First-principles data

When LiSrCuO2 in Cm is calculated with r2SCAN, the calculated band gap is 1.65 eV.